First-principles data

Crystal, Symmetry, System, Method, Remark, Result
LaGaSe2(010), Pmc21, film 11.6 angstroms in thickness, MS0, -, electron affinity 2.67 eV
Rh2CoSe6, C2/m, -, DFT (PBEsol), -, shortest distance between two atoms 2.349 Å
LaYPd5Ga2, P4/mmm, "neutral Pd_i defect, 36-atom supercell, referenced to the pure elements", r²SCAN+rVV10+SOC, doubtful: it includes the strain energy of another functional's geometry, formation energy 0.58 eV
ordered Ta0.5Nb0.5W2, P-1, -, r2SCAN meta-GGA, -, calculated band gap 0.00 eV